DFT results

According to r²SCAN, B2Ga2NbTa3 (space group Cm) has an electronic density of states near the Fermi level (within about 0.4 eV) of 0.313 states/eV per atom, a Γ-point frequency of the computational cell's topmost phonon branch of 724.9 cm-1 and a Ta2GaB–Nb2GaB mixing energy (R3m endmembers as reference) of 1.968 meV atom⁻¹.